According to r2SCAN+rVV10, the reaction SiH(NMe2)3 → Si(NMe2)3* + H* (SiH(NMe2)3 = tris(dimethylamino)silane) at a full inhibitor layer of (dimethylamino)trimethylsilane (bound by SiMe3(NMe2) → SiC5H14N* + ½ H2; 2.0 per nm²), less one molecule per cell, on bare W(110) (1.48 nm² cell) (remark: not checked against measurements) has a ΔEr for forming the adsorbed products from the non-interacting reactants of -3.17 eV. According to DFT-PBEsol, hexagonal Pd5Ca (P6/mmm, no. 191) (remark: not checked against measurements) has a squared Drude plasma frequency (ħω_p)² along a of 21.7 eV² and a cc component of the squared intraband plasma frequency, (ħω_p,cc)² of 33.7 eV².